DFT results

Compound & Case & Method & Remark & E$_{removal}$ (easiest site found, any ligands from the surface) [eV] \\
\hline
Si(100)-(2×1) with mixed OH/H termination (one OH and one H on every dimer, all OH on a common side of the row) in which 2.5 OH/nm² have been swapped for F & removal of one surface atom as SiF2(g), 1.18 nm² cell & HSE06//r2SCAN+rVV10 & not checked against measurements; an upper bound & 5.09 \\